Computed values

formula; symmetry; case; method; remark; result
hexagonal W3Te4; P6_3/m, hexagonal; under uniaxial strain of -3% in the [1-100] direction; PET-OMat-S (machine-learned potential); -; "E_strain 7.441 meV atom⁻¹; uniaxial stress (+ tensile, − compressive) -3.178 GPa"
trigonal Al2NP; P3m1, trigonal; biaxially strained by -0.5% in the (0001) plane; r2SCAN meta-GGA; -; "E_strain 0.588 meV atom⁻¹; half-trace of the in-plane stress tensor (compression negative) -1.200 GPa"
BaLaNO; R3m; +0.5% biaxial strain in the (10-10) plane; AM05; -; "E_strain 0.367 meV atom⁻¹; half-trace of the in-plane stress tensor (compression negative) 0.606 GPa"
hexagonal BaNiO3; P6_3mc, hexagonal; +2% biaxial (0001) strain at constant perpendicular cell length; r2SCAN meta-GGA; doubtful; "E_strain 7.350 meV atom⁻¹; half-trace of the in-plane stress tensor (compression negative) 4.231 GPa"
PtNi5; P-6m2; -0.75% biaxial strain in the (0001) plane; HSEsol; doubtful; "E_strain 64.03 meV atom⁻¹; half-trace of the in-plane stress tensor (compression negative) 0.716 GPa"
tetragonal InGa2P3; I-4m2, tetragonal; biaxially strained by +2.4% in the (001) plane; GFN1-xTB (tight binding); -; "E_strain 7.956 meV atom⁻¹; half-trace of the in-plane stress tensor (compression negative) 2.209 GPa"
cubic MgYAuGa; F-43m, cubic; under uniaxial strain of +1% in the [110] direction; DFT (PBEsol); -; "E_strain 0.630 meV atom⁻¹; uniaxial stress (+ tensile, − compressive) 0.952 GPa"
tetragonal GaBP2; P-4m2, tetragonal; under uniaxial strain of +1% in the [001] direction, other dimensions fixed; WC; -; "E_strain 1.084 meV atom⁻¹; uniaxial stress (+ tensile, − compressive) 2.270 GPa"
orthorhombic Ga3AlPAs3; Amm2, orthorhombic; biaxially strained by +1.5% in the (001) plane; PET-OMAD-S+D3(BJ) (machine-learned potential); -; "E_strain 3.030 meV atom⁻¹; half-trace of the in-plane stress tensor (compression negative) 1.488 GPa"
trigonal Lu2O2Te; P-3m1, trigonal; +1% biaxial (10-10) strain at constant perpendicular cell length; PET-OMat-S (machine-learned potential); -; "E_strain 2.936 meV atom⁻¹; half-trace of the in-plane stress tensor (compression negative) 2.507 GPa"
tetragonal BaS2; I4/mcm, tetragonal; +1.5% biaxial (001) strain at constant perpendicular cell length; DFT (PBEsol); -; "E_strain 3.918 meV atom⁻¹; half-trace of the in-plane stress tensor (compression negative) 1.603 GPa"
rhombohedral CdZnIn4O8; R3m, rhombohedral; biaxially strained by +0.8% in the (0001) plane; r2SCAN meta-GGA; -; "E_strain 1.365 meV atom⁻¹; half-trace of the in-plane stress tensor (compression negative) 2.048 GPa"
monoclinic Sc6Bi2SbS3; C2/m, monoclinic; under uniaxial strain of +0.8% in the [010] direction; MACE-MPA-0 (machine-learned potential); -; "E_strain 0.321 meV atom⁻¹; uniaxial stress (+ tensile, − compressive) 0.596 GPa"
B4AlSb3As2; Imm2; +2.25% uniaxial strain along [001]; PET-MAD-S 1.6 (machine-learned potential); -; "E_strain 3.831 meV atom⁻¹; uniaxial stress (+ tensile, − compressive) 3.098 GPa"
monoclinic In2Ga2S5Se; C2, monoclinic; under uniaxial strain of -1.5% in the [100] direction; DFT (PBEsol); -; "E_strain 1.119 meV atom⁻¹; uniaxial stress (+ tensile, − compressive) -1.196 GPa"
monoclinic ZrSe3; P2_1/m, monoclinic; under uniaxial strain of +1% in the [010] direction; GFN1-xTB (tight binding); -; "E_strain 0.582 meV atom⁻¹; uniaxial stress (+ tensile, − compressive) 0.906 GPa"
monoclinic In2GaAlP4; Cm, monoclinic; biaxially strained by -3.6% in the (100) plane; GFN1-xTB (tight binding); -; "E_strain 28.05 meV atom⁻¹; half-trace of the in-plane stress tensor (compression negative) -5.458 GPa"
rhombohedral SrCO3; R3m, rhombohedral; under uniaxial strain of +0.75% in the [0001] direction; DFT-LDA; -; "E_strain 0.004 meV atom⁻¹; uniaxial stress (+ tensile, − compressive) 0.309 GPa"
rhombohedral ScCa2BiO6; R3, rhombohedral; +3.38% shear deformation between [0001] and [11-20]; PET-OMat-S (machine-learned potential); -; "E_strain 3.169 meV atom⁻¹; shear component of the stress tensor 2.175 GPa"
D019 Fe3Ga; P6_3/mmc, hexagonal; biaxially strained by +1.6% in the (10-10) plane; PET-OMat-S (machine-learned potential); -; "E_strain 4.106 meV atom⁻¹; half-trace of the in-plane stress tensor (compression negative) 3.249 GPa"
CoPt2Ni; P2/m; +2.4% biaxial strain in the (001) plane, other dimensions held; SevenNet-l3i5 (machine-learned potential); -; "E_strain 24.73 meV atom⁻¹; half-trace of the in-plane stress tensor (compression negative) 11.31 GPa"
gamma-TaNO; -; under uniaxial strain of -4.5% in the [001] direction, other dimensions fixed; r2SCAN meta-GGA; -; "E_strain 40.27 meV atom⁻¹; uniaxial stress (+ tensile, − compressive) -22.03 GPa"
rhombohedral Ga3AlAs3Sb; R3m, rhombohedral; +1.2% shear deformation between [0001] and [1-100]; GAM; -; "E_strain 0.381 meV atom⁻¹; shear component of the stress tensor 0.388 GPa"
half-Heusler TiPtGe; F-43m; +2% uniaxial strain along [111], other dimensions held; DFT (PBEsol); -; "E_strain 5.339 meV atom⁻¹; uniaxial stress (+ tensile, − compressive) 5.361 GPa"